Calculations on the Zn_Au defect (next to 5 In and 3 Sb) in Au2In3Sb in R3m, rhombohedral (1 out of 8) with PBEsol yield a unit-cell edge length a of 4.633 Å, a lattice parameter c of 23.12 Å, an average bond length at the dopant site (8 nearest neighbors) of 2.864 Å and a relative change in mean atomic volume of -0.155 %.

With PBEsol, we obtain for Al substituting for Ru in FeSi-type RuSi in P213 (25% Al) a unit-cell edge length a of 4.704 Å, an average bond length at the dopant site (13 nearest neighbors) of 2.687 Å and a relative change in mean atomic volume of 0.839 %.

Calculations on the Pt_Pd defect in PdPb2 in I4/mcm, tetragonal (dopant: Pt, 12.5%) with r2SCAN yield a unit-cell edge length a of 6.946 Å, a lattice parameter c of 5.904 Å, an average bond length at the dopant site (10 nearest neighbors) of 2.977 Å and a relative change in mean atomic volume of 0.127 %.

Calculations on the Sb_Si defect (site 4 of 7) in GeSi7 in P21/m, monoclinic (1 out of 28) with r2SCAN yield a unit-cell edge length a of 6.732 Å, a b lattice parameter of 3.895 Å, a lattice parameter c of 12.85 Å, an average bond length at the dopant site (4 nearest neighbors) of 2.569 Å and a relative change in mean atomic volume of 1.549 %.